Simulation summary

We ran MACE-MPA-0 (machine-learned potential) on a MgCdZnO3(11-20) slab (P3m1, No. 156) (thickness t = 5.0 Å) and found that its surface energy σ is 0.91 J/m2.